First-principles data

Si: the Si(001) surface with 1 As, 1 Si and 2 H added, structure bbfa18 by PBEsol -> energy relative to the initial configuration 0.20 eV